Crystal & Space group & System & Method & Remark & Result \\
\hline
GB diffusion of Sc in the Σ5 (310)[001] symmetric tilt GB of fcc Rh & - & - & PBEsol & the same calculation in r2SCAN missed its lab check; may depend on the cell's width & barrier to scandium migration by an interstitial or interstitialcy mechanism along [001] 1.25 eV; barrier to scandium migration by an interstitial or interstitialcy mechanism along [1$\bar{3}$0] 1.53 eV \\
amorphous In-Zn mixed oxide with a molar In-to-Zn ratio of 2:1 & - & O atom (bonded to 2 In and 2 Zn; 3.02 Å from the defect) at an O vacancy (charge +2; the missing O was bonded to 3 In; nearest metals In at 2.0 Å, In at 2.3 Å, Zn at 3.3 Å, In at 3.3 Å and In at 3.6 Å) & r2SCAN & such values missed their lab check; a learned potential made the glass; the structure isn't a minimum in HSE06; includes a lasting rearrangement of the glass & electric quadrupole coupling constant C_Q of the O-17 nucleus -2.29 MHz; EFG tensor asymmetry 0.76 \\
β-Si$_{3}$N$_{4}$(0001) terminated with 6.0 NH$_{2}$ and 6.0 NH groups per nm² & - & reaction N-H* + GeF4 → N-GeF3* + HF (first ligand exchange), 1.50 nm² surface cell & r2SCAN+rVV10 & - & ΔE$_{ZPE}$ for the forward barrier from the adsorbed state -0.15 eV; ZPE(TS) − ZPE(separated reactants) -0.08 eV; ΔZPE_ads (pre-reaction state) 0.08 eV; zero-point energy correction to the reaction energy (separated reactants to separated products) -0.09 eV \\
bixbyite yttrium(III) oxide & - & vacancy-fluorine pair ($\mathrm{V_{Y}}$–$\mathrm{F_{O}}$), charge -1, spin 1/2, on the Y site with 6 O at a mean 2.28 Å, about C1 symmetry, nucleus: Y with 6 O at 2.23 to 2.32 Å, 2.3 Å from the atom with the most spin & PBEsol on HSE06 geometries & this charge is never the stable one; the isotropic part lacks core polarization & ⁸⁹Y isotropic hyperfine coupling constant 5.46 MHz; ⁸⁹Y dipolar hyperfine coupling constant T (A∥ = A$_{iso}$ + 2T) -0.45 MHz \\
gaseous BMeCl2 & - & name: dichloro(methyl)borane & G0W0@ωB97X-D3(BJ)//ωB97X-D3(BJ) & not checked against measurements & negative of the energy of occupied level 10 relative to vacuum, counted from the highest, degenerate levels grouped 23.3 eV; negative of the energy of occupied level 11 relative to vacuum, counted from the highest, degenerate levels grouped 25.4 eV; negative of the energy of occupied level 12 relative to vacuum, counted from the highest, degenerate levels grouped 26.4 eV \\
a-InGaZnO (In:Ga:Zn = 3:2:1) & - & In atom (bonded to 5 O; 3.91 Å from the defect) at interstitial H (charge -1; as H on metal; nearest metals Ga at 1.6 Å, Zn at 1.8 Å, Ga at 2.9 Å, Ga at 3.2 Å and In at 3.4 Å) & r2SCAN & such values missed their lab check, which had only other elements; a learned potential made the glass; usually not the lowest form at this charge & C_Q (e²qQ/h) of ¹¹⁵In 205 MHz; EFG tensor asymmetry 0.85 \\
the gas-phase ligand exchange Cu(hfac)(vtms) + BH3 → CuH(vtms) + BH2OC(CF3)(CHC(CF3)(O)) & - & hfac: hexafluoroacetylacetonate, vtms: vinyltrimethylsilane, SiC5H12 & PBE0-D3(BJ)//ωB97X-D3(BJ) & not checked against measurements & ΔH of reaction at 298 K 19.1 kJ/mol \\
bare monoclinic HfO$_{2}$($\bar{1}$11) & - & reaction Si2Cl6 → SiCl3* + SiCl3* (dissociative adsorption; SiCl3 = trichlorosilyl), 1.31 nm² surface cell & r2SCAN+rVV10 & - & ZPE contribution to the product energy relative to the separated reactants 0.04 eV \\
O-deficient, C-doped monoclinic HfO$_{2}$ (P21/c), 1.56% of anion sites holding C and 1.56% of O sites empty for charge neutrality & - & unstrained Hf$_{32}$CO$_{62}$ supercell & HSE06 & not checked against measurements & shortest lattice parameter of the pseudocubic cell 5.134 Å; length of the middle pseudocubic axis 5.177 Å; max(a$_{pc}$, b$_{pc}$, c$_{pc}$) 5.312 Å \\
a single H adatom on monolayer h-BN & - & - & r2SCAN+rVV10 & this method missed its lab check on barriers & adatom migration barrier for hopping in the most favorable direction 0.000 eV \\
H-transfer step from adsorbed CHC(O)CHC(O)O to the Pt(111) surface, CHC(O)CHC(O)O* → CC(O)CHC(O)O* + H* & - & - & harmonic transition-state theory on r2SCAN+rVV10//rev-vdW-DF2 & the same calculation in rev-vdW-DF2 missed its lab check on barriers & 200 °C forward rate constant, log10(k/s⁻¹) 5.5; 300 °C forward rate constant, log10(k/s⁻¹) 6.8; 400 °C forward rate constant, log10(k/s⁻¹) 7.8; base-10 logarithm of the per-site reverse rate constant in s⁻¹ at 300 °C and unit coverages 4.7 \\
Ru substitution for Si at the Si-terminated CoSi$_{2}$(111) ∥ bilayer graphene CSL interface & - & substituting for Si 4.6 Å from the interface plane, one solute atom per 1.10 nm², matched at 3:7 surface cells, rotated by 10.9°, graphene strained by 0.1% and 0.1% & r2SCAN+rVV10 & not checked against measurements; an idealized interface, with no sites tried inside the graphene & segregation energy relative to a substitutional site in bulk CoSi$_{2}$ (negative = favorable segregation) -0.25 eV \\
HCl-mediated Al–N bond scission in the AlN model cluster Al(OH)$_{2}$(H$_{2}$O)-NHAl(OH)$_{2}$(H$_{2}$O) in water & - & explicit solvation by 3 further H2O, 1 mol/L etchant with its constituents already together, a pathway other than the lowest identified, initiated by coordination of the new group to the metal & ωB97M-V/SMD//B3LYP-D4 & this method missed its lab check; the metal has fewer neighbors than in many solids, so may react far more easily than its film; the metal may hold too few waters; ωB97M-V's barriers on metals are below measured ones; forms with a further bridge, which can be much lower, were left out & free energy of activation ΔG$_{act}$ (25 °C, max. rise from reactants or any prior minimum) 65.6 kJ/mol \\
the reaction CH2OH* → CH2* + OH* on Ir(100) & - & - & harmonic transition-state theory on r2SCAN+rVV10//rev-vdW-DF2 & the same calculation in rev-vdW-DF2 missed its lab check on barriers & 200 °C forward rate constant, log10(k/s⁻¹) 7.0; 300 °C forward rate constant, log10(k/s⁻¹) 8.0; 400 °C forward rate constant, log10(k/s⁻¹) 8.8; base-10 logarithm of the per-site reverse rate constant in s⁻¹ at 300 °C and unit coverages 1.3 \\
luzonite Ga$_{3}$AlAs$_{4}$ & P$\bar{4}$3m, #215 & palladium interstitial, ordered alloy, elemental reference states for all atomic chemical potentials & r2SCAN with HSE06 band edges & a lower state may be missing; not checked against measurements & formation energy with the Fermi level at midgap 1.19 eV; equilibrium charge state for a mid-gap Fermi level 0.00 e \\
a-InGaZnO (In:Ga:Zn = 1:1:4) & - & nearest metal to an H on metal at an O vacancy holding one H (charge -1; with two electrons trapped on metals) & r2SCAN & such values missed their lab check; a learned potential made the glass; most sites may ionize in a larger cell; some sites include a lasting rearrangement of the glass; most sites are probably less stable than at charge +1 & site-averaged magnitude of the ⁶⁷Zn NMR quadrupolar coupling C_Q (16 such Zn sites) 22.6 MHz; minimum magnitude of the ⁶⁷Zn quadrupolar coupling constant C_Q over 16 sites where that atom is Zn 6.7 MHz; ⁶⁷Zn C_Q magnitude (max of 16 Zn sites) 50.2 MHz; spread (1 s.d.) in the absolute value of the nuclear quadrupole coupling constant C_Q of ⁶⁷Zn among 16 sites where the atom is zinc 10.5 MHz; ⁶⁷Zn NQCC magnitude abs(C_Q), averaged over the 3 sites where it is bonded to 2 O and 1 H 35.9 MHz; ⁶⁷Zn NQCC magnitude abs(C_Q), averaged over the 12 sites where it is bonded to 3 O and 1 H 19.8 MHz \\